Calculated properties

Na2YBiTe4 (space group P2/m), +1% biaxial strain in the (100) plane
functional: PET-OMAD-S+D3(BJ) (machine-learned potential)
total energy per atom referenced to zero strain: 0.897 meV atom⁻¹
half-trace of the in-plane stress tensor (compression negative): 0.476 GPa

TaCo2Ga (space group Fm-3m), -1.2% biaxial strain in the (001) plane
functional: v2-sregTM
net magnetic moment μ: 0.50 μB per atom

Ba2Sr2P2O (space group I4/mmm, #139), biaxially strained by +2% in the (001) plane
functional: GGA-PBEsol
remark: without LO-TO splitting
highest phonon wavenumber at q = 0 (without LO–TO splitting): 303 cm^-1

Bi2Si2O7 (space group C2/m, #12), P = 12 GPa
functional: r²SCAN
static dielectric constant ε_0: 15.7

ordered Ga0.5In0.5F2 (space group C2/c, #15)
functional: GGA-PBEsol
orientationally averaged effective hole mass (harmonic average): 0.981 m0
Hill-averaged shear modulus G_H: 20.92 GPa
modulus of elasticity (Hill average): 52.96 GPa
Poisson's ratio (Voigt–Reuss–Hill average): 0.266
longitudinal wave velocity of the polycrystalline aggregate: 3.598 km/s

AuO (space group P4_2/mmc, #131)
functional: r²SCAN
volume per atom: 15.1 A^3/atom

InAl4N2Sb3 (space group R3m, #160)
functional: GGA-PBEsol
computed E_g: 0.00 eV

ordered Hf0.5Ti0.5NiGe2 (space group P4mm, #99), P = 10 GPa
functional: r²SCAN
electronic DOS in a window of about ±0.2 eV centered on the Fermi energy: 0.617 states/eV per atom

SrMgCu2Si2 (space group P-3m1, #164)
functional: HSEsol
electronic DOS in a window of about ±0.2 eV centered on the Fermi energy: 0.333 states/eV per atom
Hill-averaged shear modulus G_H: 52.30 GPa
modulus of elasticity (Hill average): 127.7 GPa
elastic constant C11: 178.6 GPa
elastic constant C12: 44.57 GPa
elastic constant C13: 35.34 GPa

Sc4Sb3Se (space group Pm-3m, #221)
functional: LDA
bulk elastic modulus: 82 GPa

Ta4GeSi7 (space group Pmm2)
functional: GGA-PBEsol
remark: without LO-TO splitting
highest phonon wavenumber at q = 0 (without LO–TO splitting): 348 cm^-1

CaPd2PSb (space group I4mm)
functional: GGA-PBEsol
E_f: -0.77 eV atom⁻¹

Sr3Ti2GeO9 (space group P-3m1)
functional: GGA-PBEsol
remark: without LO-TO splitting
highest phonon wavenumber at q = 0 (without LO–TO splitting): 816 cm^-1

ordered Ba1.5Sr1.5Zn (space group Immm, #71)
functional: PET-MAD-S 1.6 (machine-learned potential)
E_f: -0.08 eV atom⁻¹

Ti4WV3C4 (space group R3m, #160)
functional: r²SCAN
E_f: -0.56 eV atom⁻¹

ThTeF2 (space group Pmmn)
functional: Hartree-Fock
volume per atom: 20.6 A^3/atom